fluorinated ($\bar{1}$11)-oriented slab of monoclinic HfO$_2$ with 18.3 × 10¹⁴ fluorine atoms per cm², etch step *HfF4 + *O + HF(g) + HF(g) → *HfF4-F + *O-H + HF(g) (HF splitting its H-F bond over HfF4 and O, with a second HF as the proton's relay), seven-coordinate hafnium site, initial bond distances 1.96, 1.98, 2.22 Å to oxygen and 2.01, 2.05, 2.14, 2.34 Å to fluorine, 1.31 nm² cell / HSE06-D3(BJ)//r²SCAN+rVV10 (remark: not checked against measurements; the product is barely a minimum; the surface is metastable, as it has a lower form) / ΔE$_{rxn}$ (separated reactants → adsorbed products, before desorption): 0.23 eV
decomposition of CH$_4$* into CH$_3$* and H* over the Mo/Si-terminated (110) facet of MoSi$_2$ in its tetragonal phase / r²SCAN+rVV10//rev-vdW-DF2 (remark: not checked against measurements) / ΔE of reaction with adsorbates at infinite separation: 0.48 eV
hydrogen-passivated silicon (110) surface outside the reaction site, reaction Br* + H* → HBr(g) (recombinative desorption) at two top atoms that face each other across a trough (Ge-Br and Ge-H), surface supercell of 1.25 nm² / rev-vdW-DF2//r²SCAN+rVV10 (remark: not checked against measurements) / reaction energy ΔE$_r$ to the isolated products: 2.45 eV
otherwise clean Ge(001)-(2×1) surface, reaction AsH* → As* + H* (decomposition of an adsorbed fragment; the group's H moves to a surface Ge atom that is two bonds from its site) bridging the two atoms of one dimer (Ge and Ge), surface supercell of 2.56 nm² / r²SCAN+rVV10 (remark: not checked against measurements) / reaction energy: 0.49 eV
PSG with a 1:8 P:Si atomic ratio (modeled as Si$_{32}$P$_4$O$_{74}$), reaction P=O + H2 → P(H)-OH of one molecule with one P=O bond, representative site with d(P=O) = 1.45 Å, nearest-neighbour O at 1.45, 1.57, 1.57 and 1.58 Å from the attacked P, =O atom bound to 1 P / r²SCAN on r²SCAN+rVV10 geometries (remark: the same calculation in r2SCAN+rVV10 missed its lab check on reaction energies; the glass is a bond-switching model) / reaction energy ΔE referenced to the isolated molecule and the bare glass, negative if favorable: 0.85 eV
(101) surface of α-cristobalite SiO$_2$ with a single-silanol density of 4.9 nm⁻², etch step (*O)2SiF2 + HCl(g) + NH3(g) → (*O)SiClF2 + *OH + NH3(g) (HCl breaking the Si-O back bond, with NH3 as the proton's relay; once the site has reacted with 1 HF), in-plane cell area of 1.63 nm² / HSE06-D3(BJ)//r²SCAN+rVV10 (remark: not checked against measurements) / energy of reaction for infinitely separated reactants and products: 0.21 eV / reaction energy from separated reactants to separated products at the most favorable site found: 0.01 eV / ΔE (separated reactants → adsorbed products): -0.52 eV
SiH$_3$N(CH$_3$)$_2$(ads) → SiH$_2$N(CH$_3$)$_2$(ads) + H(ads) on Ti$_5$Si$_3$(0001) with mixed Si/Ti termination / r²SCAN+rVV10//rev-vdW-DF2 (remark: not checked against measurements; run without spin, with rev-vdW-DF2's change with spin added; the program warned about an electronic state) / ΔE of reaction with adsorbates at infinite separation: -1.26 eV
the reaction CH2CHCH* + O* → CH2CCH* + OH* on Rh(100) / RPBE//rev-vdW-DF2 (remark: not checked against measurements) / ΔE of reaction with adsorbates at infinite separation: -0.49 eV
elementary step CH$_3$I* + * → CH$_3$* + I* on NiAl(100) with Al termination / RPBE//rev-vdW-DF2 (remark: not checked against measurements) / ΔE of reaction with adsorbates at infinite separation: -2.28 eV
CH$_4$* decomposition into CH$_3$* and H* on ruthenium (10$\bar{1}$5) precovered with 7.4 CH$_3$ nm⁻², A = 1.35 nm² / rev-vdW-DF2 (remark: not checked against measurements) / ΔE of reaction with adsorbates at infinite separation: 0.53 eV
reaction Ti(N(CH3)2)2Cl2* → Ti(CH3NCH2)(N(CH3)2)Cl2* + H* on Si-terminated C49-TiSi2(021) (axes a < c < b) / rev-vdW-DF2 (remark: this method puts whole depositions too far uphill) / ΔE of reaction with adsorbates at infinite separation: -0.24 eV
otherwise adsorbate-free InP(110) surface, reaction SH* → S* + H* (decomposition of an adsorbed fragment; the group's H moves to a surface P atom that is three or more bonds from its site, and its S atom bonds to a surface In atom that is two bonds from its site) at two bonded surface atoms (In-SH and P-H), surface supercell of 1.47 nm² / rev-vdW-DF2//r²SCAN+rVV10 (remark: not checked against measurements) / reaction energy: 0.42 eV / reaction energy into the product at the optimal site identified: 0.36 eV
monoclinic ZrO$_2$($\bar{1}$11) bearing 4.5 bridging OH per nm² (hydroxylated), reaction O-H* + O-Zr(NEt2)3* → (O)2Zr(NEt2)2* + HNEt2 (later ligand exchange; following O-H* + Zr(NEt2)4 → O-Zr(NEt2)3* + HNEt2; the grafted Zr is bonded to two O of the surface), simulation cell of area 1.33 nm² / HSE06-D3(BJ)//r²SCAN+rVV10 (remark: not checked against measurements; other bonds change too) / reaction energy ΔE with the products at infinite separation: 1.29 eV / energy cost of releasing the product molecule from the surface into the gas phase: 0.57 eV
bare NiO(100) surface, etch step *OH + *OH → *O + H2O(g) (H2O forming from OH and a neighbouring OH; once the site has reacted with 2 HF), cell area 1.38 nm² / rev-vdW-DF2//r²SCAN+rVV10 (remark: not checked against measurements; no Hubbard U; other bonds change too; the initial surface may have a lower form; the reference surface relaxed to a lower form) / energy change of the step to separated products, at the best site found: 1.01 eV
bond scission in SiCl$_4$* giving SiCl$_3$* + Cl* on Si-terminated tetragonal WSi$_2$(112) after adsorption of an additional 14.5 Si atoms nm⁻², A = 1.24 nm² / rev-vdW-DF2 (remark: not checked against measurements; an adsorbed state may be short-lived; the surface itself rearranges; the search may have missed a lower arrangement of the layer) / ΔE of reaction with adsorbates at infinite separation: -1.66 eV
the reaction SiCl3CH3* → SiCl2CH3* + Cl* on Ni/Si-terminated NiSi(010) (axes b < a < c) / optB88-vdW//rev-vdW-DF2 (remark: not checked against measurements) / ΔE of reaction with adsorbates at infinite separation: -1.05 eV
HCOOH* → HCOO* + H* on Cp-precovered Mo(321) (2.4 Cp/nm²), A = 1.67 nm² / optB88-vdW//rev-vdW-DF2 (remark: not checked against measurements; the layer has a lower arrangement that the search missed) / ΔE of reaction with adsorbates at infinite separation: -1.31 eV
silicon (100) surface in the 2×1 reconstruction with one chlorine atom at each end of every dimer, etch step (*Si)2(*SiCl)SiCl + HCl(g) → (*Si)2SiCl2 + *SiHCl (HCl breaking the Si-Si dimer bond; doped with As; As in place of a subsurface Si, two bonds from the site), in-plane cell area of 1.18 nm² / rev-vdW-DF2//r²SCAN+rVV10 (remark: not checked against measurements; a state is metallic, and so sensitive to the k-mesh; for very heavy doping, and the dopant's effect is uncertain by about 0.1 eV) / reaction energy ΔE$_r$ (product relative to isolated reactants): -0.01 eV
reaction Al(N(CH3)2)(EtCp)* → Al(N(CH3)2)* + (EtCp)* on Al-terminated Ni2Al3(10-11) / RPBE//rev-vdW-DF2 (remark: this method puts whole depositions too far uphill) / ΔE of reaction with adsorbates at infinite separation: -0.26 eV
reaction CHCCHCHCCH$_2$C* + O* → CCH$_2$CCHCHCC* + OH* on the Ir(100) surface / rev-vdW-DF2 (remark: not checked against measurements) / ΔE of reaction with adsorbates at infinite separation: 0.26 eV
elementary step SiCl$_3$I* + * → SiCl$_2$I* + Cl* on Mo$_5$Si$_3$(110) with Si termination / RPBE//rev-vdW-DF2 (remark: not checked against measurements) / ΔE of reaction with adsorbates at infinite separation: -0.70 eV
the reaction CHNHC* → CHNC* + H* on Co/Si-terminated CoSi2(110) / r²SCAN+rVV10//rev-vdW-DF2 (remark: not checked against measurements) / ΔE of reaction with adsorbates at infinite separation: 0.14 eV
a-La$_2$Hf$_2$O$_7$, reaction La-O + NH3 → La-NH2 + H-O of one molecule with one La-O bond, lowest located in a site search for this bond type / rev-vdW-DF2 on r²SCAN+rVV10 geometries (remark: the same calculation in r2SCAN+rVV10 missed its lab check on reaction energies; a learned potential made the glass; the search is unsure in glasses with a metal; the energy may include a settling of the glass) / reaction energy ΔE referenced to the isolated molecule and the bare glass, negative if favorable: 0.09 eV
cyclo[C(CC)CCHCHCH]* ⟶ CCHCHCHCCC* on RuAl(110) with mixed Al/Ru termination / optB88-vdW//rev-vdW-DF2 (remark: not checked against measurements) / ΔE of reaction with adsorbates at infinite separation: -0.01 eV